First-principles data

Within PET-OMAD-S (machine-learned potential), In2BP2As (space group #44) is found to have a G_Hill of 41.85 GPa, a Young's modulus E in the Hill approximation of 106.4 GPa, a Poisson's ratio (Hill) of 0.272, a Vickers hardness HV from an empirical formula of 6.319 GPa, a polycrystalline longitudinal elastic wave velocity vl of 5.152 km s⁻¹ and an isotropic aggregate VS of 2.884 km s⁻¹.
LiPSe2 (space group #9) was studied in PET-OMat-S (machine-learned potential), where its G_Hill equals 14.97 GPa, its Young's modulus E in the Hill approximation equals 34.79 GPa, its Poisson's ratio (Hill) equals 0.162, its polycrystalline longitudinal elastic wave velocity vl equals 3.166 km s⁻¹, its isotropic aggregate VS equals 2.011 km s⁻¹ and its Debye temperature from elastic constants equals 235.1 K.
LiScSTe (space group #25) was studied in PBE (remark: doubtful), where its G_Hill equals 29.48 GPa, its Young's modulus E in the Hill approximation equals 73.86 GPa, its Poisson's ratio (Hill) equals 0.253, its polycrystalline longitudinal elastic wave velocity vl equals 4.796 km s⁻¹, its isotropic aggregate VS equals 2.759 km s⁻¹ and its Debye temperature from elastic constants equals 322.3 K.
Measurements on CdTe (F-43m) find a shear modulus of 14.2 GPa. Measurements on CdTe (zincblende, F-43m) find a Young's modulus of 37 GPa. wurtzite CdTe (space group #186) was studied in PBEsol, where its G_Hill equals 13.81 GPa, its Young's modulus E in the Hill approximation equals 37.32 GPa, its c11 equals 61.11 GPa, its c12 equals 35.06 GPa and its c13 equals 28.35 GPa.